Formula, System, Method, Remark, Gallium 2p core-level binding energy minus its mean value in the film without defects [eV]
low-density amorphous InGaZnO4 (5.24 g/cm³), "Ga atom (with a share of the trapped electrons; neighbours O at 1.89, 1.97 and 2.03 Å; nearest metal Zn at 2.46 Å; 2.71 Å from the defect) at interstitial H (charge -1; as a hydroxyl; nearest metals In at 2.6 Å, In at 2.6 Å, Ga at 2.7 Å, Ga at 2.8 Å and In at 2.8 Å)", r2SCAN ΔSCF, "not checked against measurements; a learned potential made the glass; metals trap two of the electrons, and in HSE06 such forms are almost never as stable as charge +1; without the cell's charged background, about 0.2 eV higher per unit of positive charge", -0.41